r2SCAN meta-GGA run on BaMg₂O₃ (Immm, No. 71), at 8 GPa finished: unit-cell parameter a = 3.526 Å, b = 4.092 Å, lattice constant c = 10.32 Å, ρ = 5.216 g/cm³, average distance from each atom to its closest neighbor = 2.106 Å, distance from magnesium to the closest atom in its first coordination shell = 1.974 Å